compound	system	functional	remark	ΔQ (+3/+2) [amu^½ Å]	largest single-atom relaxation between charge states +3 and +2 [Å]
4H-SiC	substitutional Mg on the Si site adjacent to substitutional B on the C site, on h-site C and h-site Si, spin moment 0 μB for charge +3 and 1 μB for charge +2, metastable state at charge +2	HISS	it has rearranged away from the named sites; the same atoms are lower as another defect; one charge is never the lowest (negative U)	1.35	0.13